Calculated properties

MACE-MPA-0 (machine-learned potential) gives ordered Ta0.5Nb0.5Al3 [No. 65] (-2.25% biaxial strain in the (010) plane) (remark: without LO-TO splitting) an ω_max(Γ) of 419 1/cm.
DFT (PBE) predicts that Ti8Si5Ge3 [C2/m] (-2% biaxial strain in the (100) plane) has an E_strained − E_unstrained of 7.603 meV per atom and an average of the two in-plane principal stresses (tension taken as positive) of -4.287 GPa.
MACE-MPA-0 (machine-learned potential) predicts that CaCd2O4Zn [No. 6] (Pm order with 62% unlike pairs) has an atomic volume of 16.0 Å^3/atom.
DFT (PBE) predicts that ordered Sc0.8In0.2N [No. 139] has a compression modulus of 189 GPa.